Crystal; Case; Method; Remark; Stable defect charge at EF − EV = 0, with EV that of Al0.25Ga0.75N [e]; Stable charge state at the CBM of Al0.25Ga0.75N [e]
Si dangling bond with three N back-bonds where As replaces the Si, near the Si3N4/Al0.25Ga0.75N interface on the polar faces; 5.1 Å into amorphous Si3N4 from interface 2 (N face, (000-1), of Al0.25Ga0.75N); r2SCAN; "one site in one model; shallow levels aren't counted"; 0.00; -1